Computed values

PBE0 predicts that ordered chalcopyrite SnZnP2 (remark: of the electrons alone, at long wavelengths) has a refractive index (RI) of 3.06 and a birefringence of 0.0138.
RPBE predicts that ZnO (remark: of the electrons alone, at long wavelengths) has a refractive index (RI) of 2.26 and a birefringence of 0.0165. As measured, it has a refractive index of 2.029 (at 589 nm) and a size of the birefringence of 0.016 (zincite, at 589 nm, natural crystal, 99.63% ZnO).
hybrid DFT (HSE06) predicts that T′-CuNd2O4 (on the r2SCAN+rVV10 structure) (remark: on the structure from r²SCAN+rVV10, of the electrons alone, at long wavelengths) has a refractive index (RI) of 2.17 and a birefringence of 0.265.
PBE+D3 gives B4C (Cm, #8) (remark: of the electrons alone, at long wavelengths) a refractive index (RI) of 2.65 and a birefringence of 0.0383. Experimentally, B4C (R-3m) has a refractive index of 3.19 (at 18500 nm).